First-principles data

compound, space group, system, functional, remark, result
amorphous phase of In-Ga-Zn-O with 1:1:2 cation stoichiometry, -, "In atom (bonded to 4 O; to 5 O without the defect; 2.63 Å from the defect) at an O vacancy holding one H (charge +1; as H on metal; the missing O was bonded to 3 In and 1 Zn; nearest metals Zn at 1.9 Å, In at 2.2 Å, In at 2.3 Å, In at 2.7 Å and Zn at 3.6 Å)", r²SCAN, "not checked against measurements; a learned potential made the glass; includes a lasting rearrangement of the glass; without the cell's charged background, about 0.2 eV higher per unit of positive charge; with the core hole its sign may differ", "In 1s binding energy shift without final-state effects, relative to the In average in the defect-free film 0.96 eV; In 1s binding energy shift without final-state effects, relative to the same atom in the absence of the defect 0.56 eV"
gas-phase reaction Si(CH2SiMe3)F3 → SiF3 + CH2SiMe3, -, -, CCSD(T)//PBE0-D3(BJ), -, bond-breaking enthalpy at 298 K 429.5 kJ/mol
gas-phase reaction TaEt5 + NH3 → TaEt4(NH2) + C2H6, -, -, ωB97M-V//PBE0-D3(BJ), not checked against measurements; the barrier from the reactants' complex may be much higher, "one-step enthalpic barrier at 298 K, measured from the isolated reactants 39.9 kJ/mol; Δ‡G (one step, 298 K, 1 bar, from separated reactants) 85 kJ/mol; Δ‡G (one step, 500 K, 1 bar, from separated reactants) 116 kJ/mol; Δ‡G (one step, 700 K, 1 bar, from separated reactants) 147 kJ/mol"
w-Al0.67Sc0.33N:Ga with Ga at 8.33% of cation sites, -, "(0001) film at 0% biaxial strain, one quasi-random Al28Sc16Ga4N48 cell, single domain", r²SCAN, not checked against measurements, C11 308 GPa; C12 147 GPa; C13 130 GPa; C33 215 GPa; C44 99 GPa
ZnGaInO4, #10, "selenium-on-oxygen substitution, with its cations ordered, on the O site with 2 Ga + 2 Zn neighbours at a mean 2.03 Å, net spin 1 μB at charge +1 and 0 μB at charge 0, in a metastable form at charge 0", HSE, one charge is never the lowest (negative U); such values missed their lab check, "Franck–Condon energy EFC in final charge state +1, from the ground-state geometry of initial charge state 0 0.71 eV; Huang–Rhys factor S for relaxation in charge state +1 from the geometry of charge state 0 22; ħω_eff, charge state q = +1, along the +1/0 configuration coordinate 24 meV; Franck–Condon energy EFC in final charge state 0, from the ground-state geometry of initial charge state +1 0.79 eV; Huang–Rhys factor S for relaxation in charge state 0 from the geometry of charge state +1 25; ħω_eff, charge state q = 0, along the +1/0 configuration coordinate 25 meV"
As in place of Si at the Σ = 5 (210) symmetric tilt grain boundary (tilt axis [001]) in fluorite NiSi2, -, "substituting on the most open Si site, one solute atom per 1.30 nm²", r²SCAN, not checked against measurements, "solute binding energy relative to a substitutional site in bulk NiSi2, negative if bound -0.70 eV"
Al on Mo's site in free-standing monolayer 2H-MoSe2, -, -, HSE, "the spin is unsure; such sites, shapes and spins missed their lab check", total magnetic moment (spin only) in charge state +1 2 Bohr magnetons; total magnetic moment (spin only) in charge state 0 3 Bohr magnetons; total magnetic moment (spin only) in charge state -1 2 Bohr magnetons
B19 CdAu, #51, "r2SCAN structure, axes b < a < c", r2SCAN with spin–orbit coupling + Boltzmann transport with a constant mean free path, the same calculation in r2SCAN missed its lab check; the mean Hall coefficient's sign depends on the scattering that is assumed, "ordinary RH at 295 K (H ∥ a, low-field limit, negative if electron-like) 0.553 ×10⁻¹⁰ m³/C; ordinary low-field Hall coefficient RH for B ∥ b at 295 K (negative for electrons) -0.274 ×10⁻¹⁰ m³/C; low-field ordinary Hall coefficient RH at 295 K for B ∥ c 0.404 ×10⁻¹⁰ m³/C; direction-averaged ordinary low-field Hall coefficient RH at 295 K (negative for electrons) 0.228 ×10⁻¹⁰ m³/C"
amorphous oxide of In and Zn in the atomic ratio 1:1, -, "Zn atom (bonded to 4 O; 2.71 Å from the defect) at interstitial H (charge +1; as a hydroxyl; nearest metals Zn at 2.4 Å, In at 2.5 Å, Zn at 2.6 Å, In at 2.7 Å and Zn at 2.7 Å)", r²SCAN, "not checked against measurements; a learned potential made the glass; includes a lasting rearrangement of the glass; without the cell's charged background, about 0.2 eV higher per unit of positive charge; with the core hole its sign may differ", "Zn 1s binding energy shift without final-state effects, relative to the Zn average in the defect-free film -0.38 eV; Zn 1s binding energy shift without final-state effects, relative to the same atom in the absence of the defect -0.12 eV"
"bare (010) surface of NiSi (space group Pnma, b < a and b < c)", -, "N atom (bonded to N and O, and to Si of the surface) of intact adsorbed N2O, coverage 0.89 per nm²", PBEsol ΔSCF on r2SCAN+rVV10 geometries, "its lab check passed, but had no case like this; the thin slab distorts; the surface is metastable, as it has a lower form; at best metastable, as a reacted form is lower; a bond of the surface opens", N 1s core-level binding energy relative to EF (calibrated against one experimental peak) 399.74 eV
rock-salt ScAs, #225, r2SCAN structure, GGA-PBEsol, -, ρ₀λ product (constant mean free path approximation) 39.9 ×10⁻¹⁶ Ω m²
"fcc Ir grain boundary (Σ13, symmetric tilt, rotation axis [001], GB plane (510))", -, -, RPBE, the same calculation in r2SCAN missed its lab check, σGB (grain boundary energy) 1.730 J m⁻²
the gas-phase dissociation MgF → Mg + F, -, -, PBE0-D3(BJ)//ωB97X-D3(BJ), not checked against measurements, BDE(0 K) 4.41 eV
"aqueous conversion of [WO3(OH)]⁻ (tetrahedral, singlet) to [WO2(OH)3]⁻ (trigonal bipyramidal, singlet)", -, balanced by liquid water, ωB97M-V/SMD//B3LYP-D4 with no outer waters, not checked against measurements, standard ΔG at 25 °C 18.7 kJ/mol
amorphous phase of In-Ga-Zn-O with 3:1:2 cation stoichiometry, -, "O atom (bonded to 1 In, 1 Ga and 1 Zn; 3.92 Å from the defect) at interstitial H (charge -1; as a hydroxyl; nearest metals In at 2.6 Å, In at 2.7 Å, In at 3.0 Å, In at 3.0 Å and In at 3.1 Å)", r²SCAN, "such values missed their lab check; a learned potential made the glass; the structure isn't a minimum in HSE06; it may ionize in a larger cell; metals trap two of the electrons, and in HSE06 such forms are almost never as stable as charge +1; includes a lasting rearrangement of the glass", ¹⁷O quadrupole coupling C_Q (eQV_zz/h) 5.90 MHz; ηQ 0.44
SiO2, #152, "α-quartz structure, in tension along [0001], other stresses relaxed", RPBE, the same calculation in r2SCAN missed its lab check; in r2SCAN an instability sets in before the peak, "theoretical tensile strength, taken at the first true-stress peak 65.8 GPa"